Al3 Ga1 O6 (No. 148), neutral aluminum vacancy (V_Al) (site 1 of 2), 40-atom simulation cell by PBE+D3 -> total magnetic moment per cell 3 μB, largest local spin magnetic moment μ_spin 0.269 μB
Bi1 Sb1 Se1 Te2, lead-for-bismuth substitution (Pb_Bi) in a sheet, 1 in every 4 substituted by r2SCAN meta-GGA (remark: doubtful) -> total magnetic moment per cell 0.982 μB
ZrO2 (P42/nmc), Cu substituting for Zr, 1 in 8 by RPBE -> total magnetic moment per cell 1 μB, largest local spin magnetic moment μ_spin 0.356 μB
Ge1 N8 Si5 (No. 82), bismuth-for-silicon substitution (Bi_Si) (site 2 of 2), 1 in every 20 substituted by r2SCAN meta-GGA -> total magnetic moment per cell 1 μB, largest local spin magnetic moment μ_spin 0.145 μB